At the SevenNet-0 (machine-learned potential) level, GdMnSb2O8 [P2] (remark: doubtful: the cell and its end members may not have kept one structure) shows a GdSbO4–MnSbO4 mixing energy (P2/c endmembers as reference) of 33.34 meV/atom.